Crystal & Space group & Case & Theory & Remark & Result \\
\hline
tetragonal FePtNi & I4mm & - & r2SCAN meta-GGA & - & density of states N(E) averaged over approximately E$_{F}$ ± 0.2 eV 0.708 states/eV per atom; average Fermi velocity 4.469 10⁵ m/s; degree of spin polarisation around E$_{F}$ -56.40 %; maximum spin magnetic moment on a single atom 3.212 μ_B \\
monoclinic HfNbTa$_{2}$C$_{4}$ & P2/m & - & PET-OMat-S (machine-learned potential) & - & mean atomic volume 12 A^3/atom \\
Ba2InO3Br & P4/nmm & -1% biaxial strain in the (001) plane & r2SCAN meta-GGA & without LO-TO splitting & top zone-centre optical mode 571 cm⁻¹ \\
Sc4CuAgGa6 & Fmm2 & - & MACE-MPA-0 (machine-learned potential) & - & formation energy -0.5 eV per atom \\